Computed values

Q: What does RPBE ΔSCF on r2SCAN+rVV10 geometries give for a surface Ir atom (bonded to 9 Ir, and to 2 C of the adsorbate; 0.2 Å above the adsorbate-free surface's top heavy atom) beside intact adsorbed acetylacetone (enol) on clean Ir(111) surface (areal coverage of 0.98 per square nanometer) (remark: its lab check passed, but had no case like this)?
A: The BE(Ir 4f7/2) relative to the Fermi edge with single-line experimental calibration is 60.67 eV and the iridium 4f7/2 core-electron binding energy shift (ΔCEBE) from the same level in the substrate is -0.14 eV.